DFT results

Ag2AlGaS4 in I-4; r2SCAN+D4; mean electronic relative permittivity 5.715; long-wavelength refractive index (mean over directions) 2.391; birefringence (extraordinary less ordinary index) -0.068
Al1 Au1 F6 in No. 148; r2SCAN+D3(BJ)-ATM; volume 11.9 Å³/atom